Simulation summary

| Formula | Symmetry | Theory | Remark | Energy of mixing ΔE_mix (reference states: AgCuIn4 and AgNiIn4, both in space group I422) [meV per atom] |
|---|---|---|---|---|
| Ag2CuNiIn8 | P422 | LDA | doubtful: it includes the strain energy of another functional's geometry | -0.808 |